DFT results

r²SCAN+rVV10 gives trigonal K₂PbCl₆ (P3̄1m, no. 162) a V/N of 31.5 A^3/atom.

scattering in proportion to the density of states in r²SCAN with spin-orbit coupling gives marcasite FeS₂ (temperature: 600, doping: 21) a thermopower at 600 K for electron doping of 10²¹ cm⁻³ in the DOS scattering model of -178 uV/K and a S (p-type, 10²¹ cm⁻³, 600 K, 1/τ ∝ DOS) of 77 uV/K.